{"formula": "Sr₃ZnAl₃Ge₂", "sg": "#189", "xc": "r2SCAN", "absorption cross section per unit volume of a small sphere in water from 400 to 700 nm [μm²/μm³]": 15, "absorption cross section per unit volume of a small sphere in water from 700 to 1350 nm [μm²/μm³]": 3.8}
{"formula": "La₂InAl₂", "sg": "#127", "xc": "r2SCAN", "absorption cross section per unit volume of a small sphere in water from 400 to 700 nm [μm²/μm³]": 15, "absorption cross section per unit volume of a small sphere in water from 700 to 1350 nm [μm²/μm³]": 4.1}
{"formula": "Au₃ZnSb₂", "sg": "#139", "xc": "r2SCAN", "absorption cross section per unit volume of a small sphere in water from 400 to 700 nm [μm²/μm³]": 9.8, "absorption cross section per unit volume of a small sphere in water from 700 to 1350 nm [μm²/μm³]": 2.0}
{"formula": "Ba₂AuAs₃", "sg": "#69", "xc": "r2SCAN+rVV10", "absorption cross section per unit volume of a small sphere in water from 400 to 700 nm [μm²/μm³]": 13, "absorption cross section per unit volume of a small sphere in water from 700 to 1350 nm [μm²/μm³]": 4.4}
{"formula": "Sc₂ZrTiN₄", "sg": "#10", "xc": "r2SCAN", "absorption cross section per unit volume of a small sphere in water from 400 to 700 nm [μm²/μm³]": 30, "absorption cross section per unit volume of a small sphere in water from 700 to 1350 nm [μm²/μm³]": 12}
{"formula": "Ba2MgPt4Ge3", "sg": "P-4m2", "xc": "r2SCAN", "absorption cross section per unit volume of a small sphere in water from 400 to 700 nm [μm²/μm³]": 24, "absorption cross section per unit volume of a small sphere in water from 700 to 1350 nm [μm²/μm³]": 7.9}
{"formula": "LaScAg₂Sn₂", "sg": "#156", "xc": "r2SCAN", "absorption cross section per unit volume of a small sphere in water from 400 to 700 nm [μm²/μm³]": 16, "absorption cross section per unit volume of a small sphere in water from 700 to 1350 nm [μm²/μm³]": 3.8}
{"formula": "La₃Au₂Zn₂Ge₄", "sg": "#71", "xc": "r2SCAN", "absorption cross section per unit volume of a small sphere in water from 400 to 700 nm [μm²/μm³]": 12, "absorption cross section per unit volume of a small sphere in water from 700 to 1350 nm [μm²/μm³]": 4.5}
{"formula": "YMgPtCu", "sg": "#216", "xc": "r2SCAN", "absorption cross section per unit volume of a small sphere in water from 400 to 700 nm [μm²/μm³]": 35, "absorption cross section per unit volume of a small sphere in water from 700 to 1350 nm [μm²/μm³]": 3.9}
{"formula": "SrAu₂Sn₂", "sg": "#139", "xc": "r2SCAN", "absorption cross section per unit volume of a small sphere in water from 400 to 700 nm [μm²/μm³]": 16, "absorption cross section per unit volume of a small sphere in water from 700 to 1350 nm [μm²/μm³]": 8.1}
{"formula": "SrRh₆Ge₄", "sg": "#187", "xc": "r2SCAN", "absorption cross section per unit volume of a small sphere in water from 400 to 700 nm [μm²/μm³]": 15, "absorption cross section per unit volume of a small sphere in water from 700 to 1350 nm [μm²/μm³]": 4.6}
{"formula": "Mn2IrGa", "sg": "P4/mmm", "xc": "r2SCAN", "absorption cross section per unit volume of a small sphere in water from 400 to 700 nm [μm²/μm³]": 12, "absorption cross section per unit volume of a small sphere in water from 700 to 1350 nm [μm²/μm³]": 5.1}